Simulation summary

Crystal, Symmetry, Functional, Result
La6P5S, C2/m, r2SCAN+rVV10, average Bader charge of La 1.70 e; average Bader charge of P -1.75 e; average Bader charge of S -1.43 e
Au2NiCa8, C2/m, DFT-r2SCAN, density of states at the Fermi level with spin-orbit coupling 0.66 per eV per atom
orthorhombic BaI2, Pnma, r2SCAN+rVV10, ΔE(VB1–VB2) 0.00 eV
Cr2GdSi2, I4/mmm, DFT-r2SCAN, volume scaling exponent of the magnetic moment 0.52; bulk modulus −V(∂P/∂V) 98.3 GPa
PbNaRbF6, P312, DFT-r2SCAN, average Bader charge of Rb 0.94 e; average Bader charge of Na 0.91 e; average Bader charge of Pb 2.49 e; average Bader charge of F -0.72 e
Sc6CSe5, C2/m, DFT-r2SCAN, interband contribution to ε_2 at 3 eV 4.2; interband contribution to ε_2 at 5 eV 8.9
YTi2Al5, I4/mmm, DFT-r2SCAN, average Bader charge of Y 1.25 e; average Bader charge of Ti 0.81 e; average Bader charge of Al -0.58 e
Pt2TeS6, P-31m, r2SCAN+rVV10, average Bader volume per Pt atom 15.9 Å3; average Bader volume per Te atom 18.9 Å3; average Bader volume per S atom 23.3 Å3